Computed values

According to DFT (r2SCAN), an additional F atom in a-Ru70Ta30 (in one cell, at the most stable site, with nearby atoms Ta 2.22, Ta 2.28, Ta 2.29, Ta 2.29, Ru 2.41 Å away) (remark: a most stable site has a host atom moved to another place, and a lower one may have been missed; a learned potential made the glass) has a wavenumber of the lowest of three localised fluorine modes in a rigid host of 246 cm^-1, a F vibrational frequency (host atoms fixed, middle of three modes) of 283 cm^-1 and a highest of the three F vibrational frequencies with host atoms fixed of 348 cm^-1.
At the rev-vdW-DF2 level, atomic F on the W(110) surface (the most weakly bound atom of an adsorbed layer of 10.5 F atoms/nm² (6 per cell), with the others left on the surface, most stable site) shows a wavenumber ν̃ of the lowest of three localised fluorine vibrations in a static lattice of 167 cm^-1, a middle of the three vibrational frequencies of F (host atoms fixed) of 281 cm^-1 and a highest of the three vibrational frequencies of F (host atoms fixed) of 448 cm^-1.
According to rev-vdW-DF2, interstitial F beneath the Si-terminated C49-TiSi2(021) surface (axes a < c < b, the most weakly bound atom of an adsorbed layer of 9.8 F atoms/nm² (8 per cell), with the others left on the surface, most stable site up to 2.37 Å deep) (remark: the real surface would probably be partly covered by its own adatoms; a host atom moved far off its site; metastable, as a structure with a displaced host atom lies lower) has a wavenumber ν̃ of the lowest of three localised fluorine vibrations in a static lattice of 221 cm^-1, a middle of the three vibrational frequencies of F (host atoms fixed) of 280 cm^-1 and a highest of the three vibrational frequencies of F (host atoms fixed) of 357 cm^-1.
According to rev-vdW-DF2, F absorbed interstitially just under the (100) surface of Rh (most favorable subsurface site in the 2.15–4.3 Å depth range for the most weakly adsorbed atom at a coverage of 10.4 F atoms per nm² (6 per supercell), the rest left on the surface) has a wavenumber ν̃ of the lowest of three localised fluorine vibrations in a static lattice of 430 cm^-1, a middle of the three vibrational frequencies of F (host atoms fixed) of 438 cm^-1 and a highest of the three vibrational frequencies of F (host atoms fixed) of 469 cm^-1.
At the rev-vdW-DF2 level, subsurface interstitial F under the Co/Si-terminated CoSi2(110) surface (the most weakly bound atom of an adsorbed layer of 4.9 F atoms/nm² (4 per cell), with the others left on the surface, most stable site 2.15 to 4.3 Å deep) (remark: metastable, as a structure with another adatom moved lies lower) shows a wavenumber ν̃ of the lowest of three localised fluorine vibrations in a static lattice of 131 cm^-1, a middle of the three vibrational frequencies of F (host atoms fixed) of 281 cm^-1 and a highest of the three vibrational frequencies of F (host atoms fixed) of 341 cm^-1.
According to rev-vdW-DF2, an adsorbed F atom on PtSi(011) with Si termination (b<a<c axes, F at 1.3 atoms per nm², energetically preferred site) has a wavenumber ν̃ of the lowest of three localised fluorine vibrations in a static lattice of 113 cm^-1, a middle of the three vibrational frequencies of F (host atoms fixed) of 137 cm^-1 and a highest of the three vibrational frequencies of F (host atoms fixed) of 634 cm^-1.